Calculated properties

Task: estimate the RPBE result for fcc Cu Σ5 (001) twist grain boundary containing Bi (one segregated atom for every 0.64 nm² of boundary) (remark: the same calculation in r2SCAN missed its lab check).
Answer: segregation energy at the preferred site with respect to the substitutional position in bulk Cu (negative = exothermic) -0.93 eV